## As incorporated on the Si sublattice where Si-terminated CoSi2(111) meets Ru(0001) in a coincidence lattice, one impurity atom per 0.86 nm², near-coincidence match of 7:13 surface cells, in-plane rotation 5.2°, misfit accommodated by straining the ruthenium 2% and 2%
PBEsol results
remark: the same calculation in r2SCAN missed its lab check; an idealized interface, with no sites tried inside the Ru; the conductor would break within itself first
change in Griffith work of interfacial separation per solute atom (Rice-Wang, negative if embrittling), solute on the ruthenium fracture surface: -1.03 eV

## interfacial Ag in the Cu(111)/N-TaN(0001) coincidence interface (N-terminated TaN, WC structure type), interfacial solute density of one atom per 0.66 nm², 4:3 surface cells in coincidence at 30°, TaN side strained by -0.6% and -0.6%
PBEsol results
remark: the same calculation in r2SCAN missed its lab check; an idealized interface, with no sites tried inside the TaN; the fracture surfaces are metastable
change in Griffith work of interfacial separation per solute atom (Rice-Wang, negative if embrittling), solute on the TaN fracture surface: 0.54 eV

## Mn substituting for Al at the (211) twin boundary in θ-CuAl2, one solute atom per 0.74 nm²
r2SCAN results
remark: not checked against measurements
change in ideal work of separation per segregant atom, Rice-Wang thermodynamic model, segregant at its most favourable site on either fracture surface (negative if embrittling): 0.28 eV
change in work of separation per unit area (solute at its most stable site on either fracture surface): 0.06 J/m^2
E(solute at its most stable site on either fracture surface) − E(solute substituted in bulk CuAl2): -0.14 eV

## Cu(111)/bcc Ta(110) CSL heterointerface containing Bi, one impurity atom per 0.78 nm², near-coincidence match of 14:10 surface cells, in-plane rotation 10.2°, misfit accommodated by straining the tantalum 3.1% and -2.7%
PBEsol results
remark: the same calculation in r2SCAN missed its lab check; an idealized interface, with no sites tried inside the Ta; the conductor would break within itself first
change in Griffith work of interfacial separation per solute atom (Rice-Wang, negative if embrittling), solute on the copper fracture surface: -1.99 eV

## Zr atom at the [1-210]-axis symmetric tilt grain boundary on the (10-11) plane of hcp Ru, area per solute atom of 0.66 nm²
r2SCAN results
remark: only its sign was checked against measurements
change in ideal work of separation per segregant atom, Rice-Wang thermodynamic model, segregant at its most favourable site on either fracture surface (negative if embrittling): -1.01 eV
change in work of separation per unit area (solute at its most stable site on either fracture surface): -0.25 J/m^2

## Cl at the Cu(111)/TiN(111) coincidence interface with Ti-terminated TiN, interfacial solute density of one atom per 0.66 nm², 4:3 surface cells in coincidence at 30°, TiN side strained by -2.4% and -2.4%
r2SCAN results
remark: this method missed its lab check; an idealized interface, with no sites tried inside the TiN; the conductor would break within itself first
change in Griffith work of interfacial separation per solute atom (Rice-Wang, negative if embrittling), solute on the copper fracture surface: -2.75 eV
change in the Griffith work of interfacial separation due to the solute (solute on the Cu fracture surface): -0.66 J/m^2

## Cl at the Σ7(111) twist GB in fcc Cu, area per solute atom of 1.16 nm²
PBEsol results
remark: only its sign in r2SCAN was checked against measurements
change in ideal work of separation per segregant atom, Rice-Wang thermodynamic model, segregant at its most favourable site on either fracture surface (negative if embrittling): -3.02 eV

## bcc Mo Σ13 (510)[001] symmetric tilt grain boundary containing Cu, area per solute atom of 0.76 nm²
RPBE results
remark: only its sign in r2SCAN was checked against measurements
ΔW_sep per solute atom (Rice-Wang), as-cleaved solute site, negative for embrittlement: -0.60 eV

## S substituting for Mo at the (103)[010] symmetric tilt grain boundary in C11b MoSi2, one solute atom per 0.99 nm²
RPBE results
remark: not checked against measurements
ΔW_sep per solute atom (Rice-Wang), as-cleaved solute site, negative for embrittlement: -4.74 eV

## H at the coincidence interface of Ru(0001) with β-Si3N4(0001), interfacial solute density of one atom per 1.58 nm², 25:3 surface cells in coincidence at 30°, Si3N4 side strained by 2.6% and 2.6%
RPBE results
remark: the same calculation in r2SCAN missed its lab check; an idealized interface, with no sites tried inside the Si3N4
change in Griffith work of interfacial separation per solute atom (Rice-Wang, negative if embrittling), solute on the ruthenium fracture surface: -0.26 eV

## interstitial H at the (101) twin boundary in C54 TiSi2, one solute atom per 0.80 nm², with a the shortest axis and c the longest
PBEsol results
remark: not checked against measurements
change in ideal work of separation per segregant atom, Rice-Wang thermodynamic model, segregant at its most favourable site on either fracture surface (negative if embrittling): -0.96 eV

## P at the coincidence interface of Ir(111) with β-Si3N4(0001), one solute atom per 1.60 nm², matched at 25:3 surface cells, rotated by 30°, Si3N4 strained by 3.2% and 3.2%
RPBE results
remark: the same calculation in r2SCAN missed its lab check; an idealized interface, with no sites tried inside the Si3N4
change in Griffith work of interfacial separation per solute atom (Rice-Wang, negative if embrittling), solute on the iridium fracture surface: -1.36 eV

## Cl substituting for Ir at the Σ5 (310)[001] symmetric tilt grain boundary in IrAl with the CsCl structure, area per solute atom of 0.85 nm²
r2SCAN results
remark: not checked against measurements
change in ideal work of separation per segregant atom, Rice-Wang thermodynamic model, segregant at its most favourable site on either fracture surface (negative if embrittling): -3.82 eV
change in work of separation per unit area (solute at its most stable site on either fracture surface): -0.72 J/m^2
E(solute at its most stable site on either fracture surface) − E(solute substituted in bulk IrAl): -6.06 eV

## Cl at the coincidence interface of Cu(111) with C-terminated 3C-SiC(-1-1-1), one solute atom per 0.72 nm², matched at 13:9 surface cells, rotated by 13.9°, SiC strained by -1.4% and -1.4%
r2SCAN results
remark: this method missed its lab check; an idealized interface, with no sites tried inside the SiC
change in Griffith work of interfacial separation per solute atom (Rice-Wang, negative if embrittling), solute on the copper fracture surface: -3.04 eV
change in the Griffith work of interfacial separation due to the solute (solute on the Cu fracture surface): -0.68 J/m^2

## H at the Rh(111)/TiN(111) coincidence interface with Ti-terminated TiN, interfacial solute density of one atom per 1.00 nm², 16:13 surface cells in coincidence at 13.9°, TiN side strained by -0.4% and -0.4%
r2SCAN results
remark: this method missed its lab check; an idealized interface, with no sites tried inside the TiN; the conductor would break within itself first
change in Griffith work of interfacial separation per solute atom (Rice-Wang, negative if embrittling), solute on the rhodium fracture surface: -0.55 eV
change in the Griffith work of interfacial separation due to the solute (solute on the Rh fracture surface): -0.09 J/m^2

## Mn at the Σ3 (111)[1-10] symmetric tilt grain boundary in fcc Rh, one solute atom per 0.75 nm²
r2SCAN results
remark: only its sign was checked against measurements; the host has moments that may be an artifact
change in ideal work of separation per segregant atom, Rice-Wang thermodynamic model, segregant at its most favourable site on either fracture surface (negative if embrittling): -0.20 eV
change in work of separation per unit area (solute at its most stable site on either fracture surface): -0.04 J/m^2

## F at the Σ5 (001) twist grain boundary in fcc Ir, area per solute atom of 0.74 nm²
RPBE results
remark: only its sign in r2SCAN was checked against measurements
change in ideal work of separation per segregant atom, Rice-Wang thermodynamic model, segregant at its most favourable site on either fracture surface (negative if embrittling): -3.02 eV

## Cl substituting for Si at the coincidence interface of tetragonal MoSi2(110) with Si-terminated 3C-SiC(111), interfacial solute density of one atom per 0.71 nm², 4:9 surface cells in coincidence at 0.1°, SiC side strained by -2% and -2.3%
RPBE results
remark: the same calculation in r2SCAN missed its lab check; an idealized interface, with no sites tried inside the SiC; includes a transfer of charge that parted faces wouldn't have
change in Griffith work of interfacial separation per solute atom (Rice-Wang, negative if embrittling), solute on the SiC fracture surface: -2.86 eV

## bcc Nb Σ3 (111)[1-10] symmetric tilt grain boundary containing Co solute, area per solute atom of 0.76 nm²
r2SCAN results
remark: only its sign was checked against measurements; a lower structure of the clean boundary exists; the host has moments that may be an artifact
change in ideal work of separation per segregant atom, Rice-Wang thermodynamic model, segregant at its most favourable site on either fracture surface (negative if embrittling): 0.41 eV
change in work of separation per unit area (solute at its most stable site on either fracture surface): 0.09 J/m^2

## P at the coincidence interface of Rh(111) with Ta-terminated WC-type TaN(0001), one solute atom per 1.00 nm², matched at 16:13 surface cells, rotated by 13.9°, TaN strained by 1.5% and 1.5%
RPBE results
remark: the same calculation in r2SCAN missed its lab check; an idealized interface, with no sites tried inside the TaN; the conductor would break within itself first
change in Griffith work of interfacial separation per solute atom (Rice-Wang, negative if embrittling), solute on the TaN fracture surface: -1.73 eV

## substitutional Cl on Al sites at the NiAl(110)/TaN(0001) interface (WC-type TaN, Ta-terminated), interfacial solute density of one atom per 1.51 nm², 13:20 surface cells in coincidence at 16.1°, TaN side strained by 1.5% and -0.6%
PBEsol results
remark: the same calculation in r2SCAN missed its lab check; an idealized interface, with no sites tried inside the TaN; the conductor would break within itself first
change in Griffith work of interfacial separation per solute atom (Rice-Wang, negative if embrittling), solute on the TaN fracture surface: -3.07 eV

## Al substituting for Ti at the coincidence interface of C54 TiSi2(001) with Si-terminated 3C-SiC(111), one solute atom per 0.59 nm², matched at 3:7 surface cells, rotated by 10.7°, SiC strained by 1.6% and 1%, with a the shortest axis and c the longest
PBEsol results
remark: the same calculation in r2SCAN missed its lab check; an idealized interface, with no sites tried inside the SiC; includes a transfer of charge that parted faces wouldn't have
change in Griffith work of interfacial separation per solute atom (Rice-Wang, negative if embrittling), solute on the SiC fracture surface: -0.71 eV

## F interstitial at the Σ3 (111)[1-10] symmetric tilt grain boundary in CsCl-type RhAl, area per solute atom of 0.61 nm²
PBEsol results
remark: not checked against measurements; the fracture surfaces are metastable
change in ideal work of separation per segregant atom, Rice-Wang thermodynamic model, segregant at its most favourable site on either fracture surface (negative if embrittling): -3.10 eV

## Ta substituting for Ni at the Σ5 (310)[001] symmetric tilt grain boundary in NiAl with the CsCl structure, area per solute atom of 0.78 nm²
RPBE results
remark: not checked against measurements
ΔW_sep per solute atom (Rice-Wang), as-cleaved solute site, negative for embrittlement: 1.48 eV

## Sb substituting for Si at the coincidence interface of B20 CoSi(001) with Ta-terminated WC-type TaN(0001), one solute atom per 1.54 nm², matched at 8:21 surface cells, rotated by 0°, TaN strained by -0.5% and -1.5%
r2SCAN results
remark: this method missed its lab check; an idealized interface, with no sites tried inside the TaN; the host has moments that may be an artifact; the interface was relaxed in a higher electronic state; the conductor would break within itself first
change in Griffith work of interfacial separation per solute atom (Rice-Wang, negative if embrittling), solute on the CoSi fracture surface: -1.94 eV
change in interfacial work of separation ΔW_sep per area, solute on the CoSi side after fracture: -0.20 J/m^2

## Co-segregated Ru(0001)/α-quartz SiO2(0001) coincidence interface, O-terminated, interfacial solute density of one atom per 0.82 nm², 13:4 surface cells in coincidence at 13.9°, SiO2 side strained by -0.9% and -0.9%
r2SCAN results
remark: this method missed its lab check; an idealized interface, with no sites tried inside the SiO2; the fracture surfaces are metastable; the bare oxygen-rich face may have a lower form
change in Griffith work of interfacial separation per solute atom (Rice-Wang, negative if embrittling), solute on the ruthenium fracture surface: 0.29 eV
change in the Griffith work of interfacial separation due to the solute (solute on the Ru fracture surface): 0.06 J/m^2

## Cl substituting for Si at the coincidence interface of Si-terminated NiSi2(111) with Ti-terminated TiN(111), interfacial solute density of one atom per 0.88 nm², 7:12 surface cells in coincidence at 10.9°, TiN side strained by -2.8% and -2.8%
r2SCAN results
remark: this method missed its lab check; an idealized interface, with no sites tried inside the TiN; the conductor would break within itself first
change in Griffith work of interfacial separation per solute atom (Rice-Wang, negative if embrittling), solute on the NiSi2 fracture surface: -1.54 eV
change in interfacial work of separation ΔW_sep per area, solute on the NiSi2 side after fracture: -0.28 J/m^2

## interstitial O at the coincidence interface of NiAl(110) with two sheets of graphene, area per solute 1.04 nm², commensurate at 9:20 surface cells, twist angle of 30°, in-plane strains of 0.8% and -1.2% in the graphene
RPBE+D4 results
remark: the same calculation in r2SCAN missed its lab check; an idealized interface, with no sites tried inside the graphene
change in Griffith work of interfacial separation per solute atom (Rice-Wang, negative if embrittling), solute on the NiAl fracture surface: -0.06 eV

## interstitial O at the coincidence interface of C54 TiSi2(001) with two sheets of graphene, one solute atom per 0.59 nm², matched at 1:4 surface cells, rotated by 0.1°, graphene strained by -2.8% and -3.4%, with a the shortest axis and c the longest
r²SCAN+rVV10 results
remark: the same calculation in r2SCAN missed its lab check; an idealized interface, with no sites tried inside the graphene
change in Griffith work of interfacial separation per solute atom (Rice-Wang, negative if embrittling), solute on the TiSi2 fracture surface: -0.19 eV
change in interfacial work of separation ΔW_sep per area, solute on the TiSi2 side after fracture: -0.05 J/m^2

## Cl occupying a Ru site at the coincidence-site-lattice Σ9 (221)[1-10] symmetric tilt boundary in CsCl-type RuAl, area per solute atom of 0.80 nm²
r2SCAN results
remark: not checked against measurements
change in ideal work of separation per segregant atom, Rice-Wang thermodynamic model, segregant at its most favourable site on either fracture surface (negative if embrittling): -4.00 eV
change in work of separation per unit area (solute at its most stable site on either fracture surface): -0.80 J/m^2
E(solute at its most stable site on either fracture surface) − E(solute substituted in bulk RuAl): -5.84 eV

## Hg solute atom in the Σ7 (321)/[-111] symmetric tilt GB in face-centred cubic Al, area per solute atom of 1.19 nm²
PBEsol results
remark: only its sign in r2SCAN was checked against measurements
change in ideal work of separation per segregant atom, Rice-Wang thermodynamic model, segregant at its most favourable site on either fracture surface (negative if embrittling): -0.49 eV

## Mn substituting for Sc at the Σ3 (112)[1-10] symmetric tilt grain boundary in L12 Al3Sc, one solute atom per 1.64 nm²
PBEsol results
remark: not checked against measurements; the cut leaves faces that lie above the crystal's plain ones
change in ideal work of separation per segregant atom, Rice-Wang thermodynamic model, segregant at its most favourable site on either fracture surface (negative if embrittling): -0.22 eV